Calculated properties

According to DD-PBE0 on HSE06 geometries, the Zr–F complex (Zr_{In}–F_{i}) in bixbyite indium oxide (charge +1, spin 1/2, on the In site with 6 O at a mean 2.19 Å, about C1 symmetry, nucleus: In with 6 O at 2.11 to 2.24 Å, 4.62 Å from the atom with the most spin) (remark: a lower, rearranged state exists) has a quadrupole coupling eQVzz/h of ¹¹⁵In of 106 MHz and a net spin on the atom (in its Voronoi cell) of 0.000 electrons.